the gas-phase oxidative addition WCp2 + HBr → WHCp2Br was studied in ωB97X-D3(BJ), where its Hirshfeld charge of the tungsten atom in the product equals 0.25 e.